DFT results

Q: What does r2SCAN meta-GGA give for La5Ni2Cu5 (space group C2/m, monoclinic)?
A: The calculated band gap is 0.0 eV.